DFT results

Formula & Space group & Functional & Remark & Formation energy [eV per atom] \\
\hline
tetragonal Ti4IrRh & P4/mmm & r2SCAN meta-GGA & - & -0.73 \\
monoclinic Rb4HFBr2 & P2/m & GGA-PBEsol & - & -1.60 \\
tetragonal HfAsP & P4/nmm & HSE06 hybrid DFT & doubtful: it includes the strain energy of another functional's geometry & -0.92 \\
orthorhombic SrPd2Al & Pmmn & WC & doubtful: it includes the strain energy of another functional's geometry & -0.78 \\